DFT results

(10-10) Co1 Ir1 surface (No. 164), slab thickness = 4.6 Å | DFT-r2SCAN | magnetization M: 1.16 μB per atom
CaF2 (Pnma), W substituting for Ca, 1 in 8 | PBEsol+SOC | total spin moment per cell: 3.95 μ_B | maximum atom-resolved spin moment: 2.834 μ_B | largest orbital moment magnitude on any atom: 0.128 μ_B
Mo3 Te8 Ti1 (No. 8), Cl substitutional on Te (site 1 of 4), on 1 of 16 sublattice sites | r2SCAN+rVV10 | density of electronic states g(E) within roughly 0.4 eV on either side of the Fermi level: 0.364 states/eV per atom
Cu1 Sc6 Se1 Te1 (No. 174) | rMS-RPBEl | volume: 21.4 Å³/atom
Mo1 Si2 Ta3 (No. 42), neutral vacant Ta site (next to 3 Mo, 4 Si and 8 Ta), 36-atom cell, μ_i = μ_i(pure element) | BEEF-vdW (remark: doubtful: it includes the strain energy of another functional's geometry) | formation enthalpy: 3.22 eV
Cu1 Ni2 Pt1 Ti8 (No. 139) | DFT-HSE06 | density of electronic states g(E) within roughly 0.4 eV on either side of the Fermi level: 0.551 states/eV per atom | energy of mixing ΔE_mix (reference states: Ti4NiPt and Ti4CuNi, both in space group P4/mmm): -7.944 meV per atom
Mn1 Pt2 Zn8 (No. 71) | DFT-HSE06 (remark: not the ground state) | density of electronic states g(E) within roughly 0.4 eV on either side of the Fermi level: 0.248 states/eV per atom | spin polarization near the Fermi level: -4.55 % | maximum atom-resolved spin moment: 4.134 μ_B
Ag2 Au4 Hg1 In1 Mg4 (No. 10) | GAM | density of electronic states g(E) within roughly 0.4 eV on either side of the Fermi level: 0.269 states/eV per atom | energy of mixing ΔE_mix (reference states: Mg4Ag6InHg and Mg4Au6InHg, both in space group P2/m): -19.35 meV per atom
(010) Mo3 Ta1 Ti1 surface (No. 42), slab thickness = 9.1 Å | r2SCAN+SOC | calculated energy band gap: 0.00 eV
Mn1 Sn2 Y6 (No. 189) | DFT-PBEsol (remark: without LO-TO splitting) | highest Γ-point phonon frequency: 191 cm^-1
(100) Ge2 Lu2 Mg1 surface (No. 127), slab thickness = 10.6 Å | DFT-r2SCAN | electron work function: 3.13 eV
Ni3PtTiSi3 (Cmm2) | DFT-HSE06 | density of electronic states g(E) within roughly 0.4 eV on either side of the Fermi level: 0.298 states/eV per atom
Ba2 O6 Pd1 Zr1 (No. 225) | DFT-HSE06 | calculated widest DOS gap near the Fermi level E_F: 2.800 eV | calculated energy gap between occupied and unoccupied states: 2.800 eV
TiNb5C3 (R3), neutral C vacancy, 36-atom cell, from the pure elements | DFT-PBEsol | formation enthalpy: 2.73 eV
RuIrNi2Al4 (R-3m), (11-20) surface, 8.3 Å film | DFT-HSE06 (remark: doubtful: it includes the strain energy of another functional's geometry) | surface energy γ: 1.79 J m⁻²
Al4 Co1 Ni2 Pt1 (No. 139) | DFT (LDA) | density of electronic states g(E) within roughly 0.4 eV on either side of the Fermi level: 0.562 states/eV per atom | spin polarization near the Fermi level: -0.38 % | maximum atom-resolved spin moment: 0.024 μ_B
PbCd2Se3 (C2/c), (010) surface, 6.2 Å film | DFT-r2SCAN | electron affinity (EA): 3.96 eV
Re8 Sc3 U1 (No. 156) | MACE-MPA-0 (machine-learned potential) | shear modulus (VRH average): 56.59 GPa | VRH Young's modulus: 157.7 GPa | highest phonon frequency at q = 0 for the cell used in the calculation: 252.4 cm^-1 | ν_VRH: 0.394 | speed of sound (longitudinal, polycrystalline): 4.705 km s⁻¹ | isotropic aggregate V_S: 1.970 km s⁻¹
double perovskite Ba2YOsO6, Zr substitutional on Y, on 1 of 4 sublattice sites | DFT-HSE06 (remark: not the ground state; doubtful: differences from other cells or methods may come from unequal k-meshes, smearings or other settings) | maximum atom-resolved spin moment: 1.892 μ_B
ordered Mg0.8Zn0.2In (No. 2), neutral interstitial Mg, 30 atoms per supercell | DFT (LDA) (remark: doubtful: a label or description may not fit the structure that was computed) | density of electronic states g(E) within roughly 0.4 eV on either side of the Fermi level: 0.376 states/eV per atom
Ge2 Si1 Ta1 (No. 115) | DFT-r2SCAN (remark: doubtful: the cell and its end members may not have kept one structure) | energy of mixing ΔE_mix (reference states: SiGe and TaGe, both in space group F-43m): 171.7 meV per atom
(11-20) Cd2 Hg1 S1 Se2 surface (No. 156), slab thickness = 4.3 Å | DFT-HSE06 | ionization potential (IP): 6.19 eV
Pt2Ge (I4/mmm), neutral O interstitial, 24-atom cell | HSEsol | density of electronic states g(E) within roughly 0.4 eV on either side of the Fermi level: 0.218 states/eV per atom
Si1 Ti1 Zr1 (No. 157), Ge substitutional on Si (next to 6 Ti and 3 Zr), on 1 of 9 sublattice sites | PET-OMat-S (machine-learned potential) | energy of substitution: 0.23 eV